r2SCAN+rVV10 predicts that a Zn atom (in HOZn; bonded to O, and to 3 O of the surface) of the adsorbed product of the step O-ZnEt* + H2O → O-Zn(OH)* + C2H6 (earlier: ZnEt2 binds at O-H and loses Et as C2H6) on hydroxylated β-Ga2O3(010), with 5.8 terminal OH and 5.8 bridging OH per nm² (coverage 0.73 per nm²) (remark: the product may have lower forms) has an internuclear distance of the zinc-oxygen bond of 1.94 Å, a d_min(Zn_ads–O_surf) of 1.89 Å, a longest adsorbate–surface Zn–O bond of 2.01 Å and a height z (z = 0 at the top heavy atom of the adsorbate-free surface) of -0.2 Å.